{"compound": "amorphous SiO2 with 4.1×10¹⁴ OH/cm²", "system": "reaction O-H* + Ru(EtCp)(NC4H4) → O-Ru(EtCp)* + pyrrole (Ru(EtCp)(NC4H4) = (ethylcyclopentadienyl)(pyrrolyl)ruthenium) at a full inhibitor layer of bis(dimethylamino)dimethylsilane (bound by SiMe2(NMe2)2 + H* → SiC4H12N* + C2H7N; 2.1 per nm²), less one molecule per cell,, 1.45 nm² surface unit cell, gas-phase pressure of 10 Pa", "method": "transition-state theory on rev-vdW-DF2//r2SCAN+rVV10", "remark": "not checked against measurements; no saddle was found; one patch of a glass that a learned potential made; the products lie above the transition state; the reference layer relaxed to a lower form; the slab has a lower form; with estimated vibrations", "log10 of the fraction of impinging molecules that react at 250 °C": -11.1}
{"compound": "gas-phase reaction SiH2F2 → SiHF2 + H", "method": "PBE0-D3(BJ)", "bond dissociation enthalpy at 298 K [kJ/mol]": 380.8, "ΔS_rxn at 298 K and 1 bar [J/(mol K)]": 124}
{"compound": "Si", "space_group": "Fd-3m", "system": "perfect screw dislocation, Burgers vector 1/2⟨110⟩, line along ⟨110⟩, lowest core structure found, dipole array with cores 19 Å apart", "method": "DFT (r2SCAN)", "remark": "the same calculation in HSE06 missed its lab check", "energy of the highest occupied state above the bulk valence band maximum, for a bulk band gap of 0.77 eV [eV]": 0.17, "lowest unoccupied state above the bulk valence band maximum, for a bulk band gap of 0.77 eV [eV]": 0.62}
{"compound": "reaction cod* + O* → cyclo[CCH2CH2CHCHCH2CH2CH]* + OH* on Rh(211)", "system": "cod: 1,5-cyclooctadiene", "method": "optB88-vdW//rev-vdW-DF2", "remark": "not checked against measurements", "ΔE_rxn (species adsorbed separately) [eV]": -0.19}
{"compound": "gaseous PEt", "system": "name: ethylphosphorus", "method": "binary-encounter-Bethe (BEB) theory on Hartree-Fock orbitals with an ωB97M-V threshold", "remark": "not checked against measurements", "70 eV total electron ionisation (EI) cross-section [Å²]": 9.43, "100 eV total electron ionisation (EI) cross-section [Å²]": 8.92, "200 eV total electron ionisation (EI) cross-section [Å²]": 6.79, "500 eV total electron ionisation (EI) cross-section [Å²]": 3.85, "1000 eV total electron ionisation (EI) cross-section [Å²]": 2.30}
{"compound": "zincblende aluminium phosphide", "system": "Ta interstitial, at the chemical-potential limit giving the lowest formation energy, Δμ(Ta) = -0.79 eV (elemental reference)", "method": "r2SCAN with HSE06 band edges", "remark": "a lower state may be missing; not checked against measurements", "formation energy E_f of the defect with charge +2 for a Fermi level at the top of the valence band [eV]": 1.71, "formation energy E_f of the defect with charge +1 for a Fermi level at the top of the valence band [eV]": 3.03, "formation energy E_f of the defect with charge 0 for a Fermi level at the top of the valence band [eV]": 4.86, "formation energy E_f of the defect with charge -1 for a Fermi level at the top of the valence band [eV]": 7.20, "formation energy ΔE_f with the Fermi level at the center of the bandgap [eV]": 3.99}
{"compound": "Ir(C2H4) on Zn-precovered Ir(111) (9.7 Zn/nm²)", "system": "in-plane cell area 1.03 nm²", "method": "optB88-vdW//rev-vdW-DF2", "remark": "the same calculation in rev-vdW-DF2 missed its lab check on clean surfaces", "formation energy relative to Ir(s), CH4(g) and H2(g) [eV]": 1.19, "adsorption energy difference from the bare surface (positive if weaker) [eV]": -0.85}
{"compound": "a-InZnO (In:Zn = 1:2)", "system": "In atom (neighbours O at 2.05, 2.08, 2.10, 2.18 and 2.63 Å; nearest metal Zn at 2.89 Å; 2.15 Å from the defect) at an O vacancy (charge +1; the missing O was bonded to 2 In and 1 Zn; nearest metals Zn at 1.7 Å, In at 2.1 Å, In at 2.1 Å, Zn at 2.9 Å and Zn at 3.2 Å)", "method": "HSE06 on r2SCAN geometries", "remark": "a learned potential made the glass; this form is never the stable one in HSE06", "s-orbital spin population in the atom's PAW sphere [electrons]": 0.006, "on-site p spin magnetisation within the PAW radius [electrons]": 0.012, "local d spin magnetization in the PAW sphere [electrons]": 0.013}
{"compound": "SiI(CH3)2(ads) → Si(CH3)2(ads) + I(ads) on the Cu(111) surface", "method": "optB88-vdW//rev-vdW-DF2", "remark": "the same calculation in rev-vdW-DF2 missed its lab check; an adsorbate has partly split", "activation barrier relative to the adsorbed reactant [eV]": 0.00}
{"compound": "polar orthorhombic (Pca21) ZrO2 with Sc on 6.25% of the cation sites and compensating vacancies on 1.56% of the O sites", "system": "(001) film, 0% epitaxial strain, one Zr30Sc2O63 SQS supercell", "method": "r2SCAN+rVV10", "volumetric mass density [g/cm^3]": 5.871, "effective polar phonon frequency ω_eff [1/cm]": 305}
{"compound": "amorphous InGaZnO4 quenched at 3 K/ps", "system": "O atom (bonded to 1 In and 2 Ga; 2.83 Å from the defect) at interstitial H (charge -1; as H on metal; nearest metals Zn at 1.5 Å, Ga at 2.5 Å, Ga at 2.7 Å, In at 2.9 Å and Ga at 3.0 Å)", "method": "DFT (r2SCAN)", "remark": "such values missed their lab check; a learned potential made the glass; usually not the lowest form at this charge; includes a lasting rearrangement of the glass", "¹⁷O NMR quadrupolar coupling parameter C_Q [MHz]": 6.21, "EFG tensor asymmetry": 0.21}
{"compound": "gaseous OsO2(SiH3O)(OH)", "method": "ωB97X-D3(BJ)", "μ [D]": 2.14}
{"compound": "adsorbed C2H4 on Co/Si-terminated CoSi2(110)", "method": "rev-vdW-DF2", "ΔE_ZPE,ads [eV]": 0.06, "Bader charge on the adsorbate (net) [e]": -1.17, "work function change upon adsorption at one adsorbate per 1.21 nm² [eV]": -0.28, "top harmonic vibrational frequency of the adsorbed species [1/cm]": 2976}
{"compound": "amorphous In-Ga-Zn oxide (In:Ga:Zn = 1:3:2)", "system": "O atom (bonded to 1 In, 1 Ga and 1 Zn; 3.14 Å from the defect) at an O vacancy holding one H (charge +1; as H on metal; the missing O was bonded to 1 In and 2 Ga; nearest metals Ga at 1.9 Å, Ga at 1.9 Å, In at 2.7 Å, Zn at 3.4 Å and In at 3.5 Å)", "method": "DFT (r2SCAN)", "remark": "such values missed their lab check; a learned potential made the glass", "¹⁷O NMR quadrupolar coupling parameter C_Q [MHz]": 5.62, "EFG tensor asymmetry": 0.19}
{"compound": "the gas-phase reaction In(OMe)3 + NH3 → In(NH2)(OMe)2 + MeOH", "method": "transition-state theory on ωB97M-V//PBE0-D3(BJ)", "remark": "not checked against measurements; the saddle lies below the separated products; the reactants first form a complex; the barrier from the reactants' complex may be much higher", "log10 of the effective first-order rate constant in s⁻¹ for 100 Pa of coreactant at 300 °C": 6.3, "log10 of the effective first-order rate constant in s⁻¹ for 100 Pa of coreactant at 400 °C": 5.7}
{"compound": "asymmetric Σ3 (331)/(5 5 11) tilt boundary about [1-10] in face-centred cubic aluminum", "method": "DFT (r2SCAN)", "remark": "not checked against measurements", "work of decohesion to relaxed, pristine free surfaces [J m-2]": 1.90, "work of cohesion of the perfect crystal across the grain-boundary planes [J m-2]": 2.18}
{"compound": "gaseous MnMe(CO)4", "system": "name: tetracarbonyl(methyl)manganese", "method": "ωB97M-V//ωB97X-D3(BJ)", "remark": "not checked against measurements; far from the other functionals; a ground state's spin is unsure", "adiabatic ionization potential [eV]": 7.57}
{"compound": "reaction H2* → 2 H* on Si-terminated tetragonal MoSi2(112) precovered with 16.9 Si per nm²", "system": "in-plane cell area 1.24 nm²", "method": "rev-vdW-DF2", "remark": "the layer has a lower arrangement that the search missed; the surface itself rearranges; counts from the reactant's rearranged layer", "breaking H–H bond length in the transition state [Å]": 0.98, "magnitude of the imaginary vibrational wavenumber at the saddle point, slab kept rigid [1/cm]": 812, "Bader charge on the adsorbate in the transition state (net) [e]": -0.30, "ΔE_ZPE‡ for the forward reaction [eV]": -0.05}
{"compound": "HfO2(001) (monoclinic, hydroxylated, bridging OH at 7.6 nm⁻²)", "system": "surface O atom (bonded to 2 Hf, and to Hf of the adsorbate; 0.7 Å below the adsorbate-free surface's top heavy atom) beside the adsorbed product of the step O-H* + HfCl4 → O-HfCl3* + HCl, adsorbed at an areal density of 0.95/nm²", "method": "r2SCAN on r2SCAN+rVV10 geometries", "remark": "the product may have lower forms", "ground-state Bader charge of O [e]": -1.32, "O Bader charge (core-hole state, incl. hole charge) [e]": -0.80}
{"compound": "bare wurtzite ZnO(10-10)", "system": "ordered monolayer of the thiol C12H26S (R-SH → RS* + H*, R = dodecyl, H* on a surface anion), 4.47 molecules/nm², 3 per cell", "method": "rev-vdW-DF2", "remark": "this kind of calculation missed its lab check; such changes were mostly too negative", "coating-induced vacuum level shift without band bending [eV]": -0.90}
{"compound": "0.50 ML O/Mo(110) in the (2×1) phase (3-fold hollow sites)", "system": "reaction Hf(NMe2)4 → C8H23HfN4* + H* (by C-H scission, with the H going to the surface's O; Hf(NMe2)4 = tetrakis(dimethylamido)hafnium), 1.12 nm² surface unit cell, gas-phase pressure of 10 Pa", "method": "transition-state theory on optB88-vdW//r2SCAN+rVV10", "remark": "r2SCAN+rVV10 missed its lab check on sticking probabilities; crowded by its periodic images; other bonds change too; the adsorbed molecule has a nearly broken bond; with estimated vibrations", "common logarithm of the forward reaction rate coefficient (per second, from the adsorbed state) at 250 °C": -0.9}
{"compound": "a 3-atom Au cluster on bare ZrN(100)", "system": "lowest form found, unreacted with the surface", "method": "RPBE", "remark": "the same calculation in r2SCAN+rVV10 missed its lab check", "average adatom–adatom binding energy per atom of the cluster, isolated-adatom reference (positive = attractive) [eV]": -0.09, "per-atom energy with the bulk metal as zero [eV]": -0.09, "binding energy per atom relative to free atoms (positive = bound) [eV]": 2.55}
{"compound": "a-GaZnO (Ga:Zn = 1:1)", "system": "H atom (neighbours Zn at 1.59 Å (which has 4 O); nearest O at 2.61 and 2.66 Å) at interstitial H (charge -1; as H on metal; nearest metals Zn at 1.6 Å, Ga at 2.6 Å, Zn at 2.6 Å, Zn at 3.0 Å and Ga at 3.1 Å)", "method": "DFT (r2SCAN)", "remark": "such values missed their lab check, which had only other elements; a learned potential made the glass; usually not the lowest form at this charge", "NQCC C_Q for ²H [MHz]": 0.063, "EFG tensor asymmetry": 0.04}
{"compound": "YAl3N4", "space_group": "Cm, monoclinic", "system": "Fe-on-Y substitution, ordered phase of the alloy", "method": "r2SCAN with HSE06 band edges", "remark": "less sure for a partly filled d or f shell; the host's gap may be too narrow; this method missed its lab check", "E(+1/+2) - E_VBM [eV]": 0.48, "E_CBM - E(+1/+2) [eV]": 3.23, "E(0/+1) - E_VBM [eV]": 1.12, "E_CBM - E(0/+1) [eV]": 2.59, "E(-1/0) - E_VBM [eV]": 3.23, "E_CBM - E(-1/0) [eV]": 0.48}